YIn2N3 (No. 164) was studied in r2SCAN+rVV10, where its formation enthalpy equals -0.69 eV per atom. Within r2SCAN+rVV10, TeS7 (No. 14) is found to have a formation enthalpy of 0.04 eV per atom. Within r2SCAN+U+rVV10, MnFe3In2O9 (Cmcm) is found to have a formation enthalpy of -1.80 eV per atom. Ru2CrSi (Fm-3m) was studied in r2SCAN, where its formation enthalpy equals -0.52 eV per atom. Zn3FeO4 (No. 123) was studied in r2SCAN+U, where its formation enthalpy equals -1.55 eV per atom. Within r2SCAN+rVV10, Ag2GaAlTe4 (No. 82) is found to have a formation enthalpy of -0.35 eV per atom. BiZn2Mn2GaTe4 (No. 160) was studied in r2SCAN+rVV10, where its formation enthalpy equals -0.41 eV per atom. CaIn2Sb2 (No. 166) was studied in r2SCAN+rVV10, where its formation enthalpy equals -0.57 eV per atom.